At the r2SCAN shifted to the HSE06 gap level, Au2F5 (space group C2/c, monoclinic) shows a n∞ of 3.24, an ion-clamped dielectric constant of 10.5, a Δn (long-wavelength limit) of 2.705, a double refraction for 589 nm light of 1.792, a photon energy at which the direct absorption coefficient reaches 1 μm⁻¹ of 0.85 eV and a calculated optical absorption onset relative to Eg of 0.07 eV. At the r2SCAN shifted to the HSE06 gap level, LiTa3O8 (space group P21/c) shows a n∞ of 2.11, an ion-clamped dielectric constant of 4.46, a n(589 nm) of 2.16, a Δn (long-wavelength limit) of 0.065, a double refraction for 589 nm light of 0.070 and a Vd of 32. At the r2SCAN+U shifted to the HSE06 gap level, Ra2CoNbO6 (space group I4/mmm, tetragonal) shows a n∞ of 2.33, an ion-clamped dielectric constant of 5.42, a n(589 nm) of 2.52, a Δn (long-wavelength limit) of 0.194, a double refraction for 589 nm light of 0.388 and a photon energy at which the direct absorption coefficient reaches 1 μm⁻¹ of 2.54 eV. At the r2SCAN+rVV10 shifted to the HSE06 gap level, C12H10N4O2 (space group P21/c, monoclinic) shows a n∞ of 1.87, an ion-clamped dielectric constant of 3.50, a n(589 nm) of 1.94, a Δn (long-wavelength limit) of 0.345, a double refraction for 589 nm light of 0.404 and a Vd of 16. According to r2SCAN+rVV10 shifted to the HSE06 gap, CsRbHgCl4 (space group P21/m, monoclinic) has a n∞ of 1.72, an ion-clamped dielectric constant of 2.97, a n(589 nm) of 1.76, a Δn (long-wavelength limit) of 0.032, a double refraction for 589 nm light of 0.037 and a Vd of 28. According to r2SCAN shifted to the HSE06 gap, Li4ScOsO6 (space group C2) has a n∞ of 2.07, an ion-clamped dielectric constant of 4.28, a n(589 nm) of 2.15, a Δn (long-wavelength limit) of 0.079, a double refraction for 589 nm light of 0.090 and a Vd of 14. At the r2SCAN shifted to the HSE06 gap level, double perovskite Sr2TmRuO6 shows a n∞ of 2.22, an ion-clamped dielectric constant of 4.92, a n(589 nm) of 2.36, a Δn (long-wavelength limit) of 0.026, a double refraction for 589 nm light of 0.051 and a photon energy at which the direct absorption coefficient reaches 1 μm⁻¹ of 2.87 eV. At the r2SCAN shifted to the HSE06 gap level, InBO2 (space group P41, tetragonal) shows a n∞ of 2.27, an ion-clamped dielectric constant of 5.16, a n(589 nm) of 2.64, a Δn (long-wavelength limit) of 0.290, a double refraction for 589 nm light of 0.617 and a photon energy at which the direct absorption coefficient reaches 1 μm⁻¹ of 2.14 eV. At the r2SCAN+rVV10 shifted to the HSE06 gap level, ordered Mg0.75Zn0.25Cl2 (space group R-3m, rhombohedral) shows a n∞ of 1.74, an ion-clamped dielectric constant of 3.02, a n(589 nm) of 1.76, a Δn (long-wavelength limit) of 0.029, a double refraction for 589 nm light of 0.031 and a Vd of 51. According to r2SCAN+rVV10 shifted to the HSE06 gap, NaZnInCl4 (space group P21/m, monoclinic) has a n∞ of 1.86, an ion-clamped dielectric constant of 3.47, a n(589 nm) of 1.92, a Δn (long-wavelength limit) of 0.072, a double refraction for 589 nm light of 0.081 and a Vd of 22. According to r2SCAN shifted to the HSE06 gap + spin-orbit coupling, NaPb2IO6 (space group Fm-3m, cubic) has a n∞ of 2.21, an ion-clamped dielectric constant of 4.89, a n(589 nm) of 2.29, a Vd of 20, a photon energy at which the direct absorption coefficient reaches 1 μm⁻¹ of 3.99 eV and a calculated optical absorption onset relative to Eg of 0.12 eV. At the r2SCAN+U shifted to the HSE06 gap level, FrUBr6 (space group R-3m) shows a n∞ of 1.84, an ion-clamped dielectric constant of 3.40, a n(589 nm) of 1.94, a Δn (long-wavelength limit) of 0.001, a double refraction for 589 nm light of 0.004 and a Vd of 8.9.